First-principles data

According to r2SCAN, cubic Ni3Pd in Fm-3m (at 2 GPa) has a computed electronic band gap of 0.00 eV. At the PBEsol level, monoclinic Cd6S3Se2Te in Cm shows a computed electronic band gap of 0.43 eV.